Simulation summary

* Li2Mg3Si2 (space group R3m): r2SCAN+rVV10 ρ 1.87 g/cm^3, energy relative to the most stable decomposition products 7 meV per atom, cohesive energy per atom 2.86 eV/atom
* YIn$_{15}$Te$_{8}$Se$_{16}$ (space group Cm): HSEsol V/N 34 A^3/atom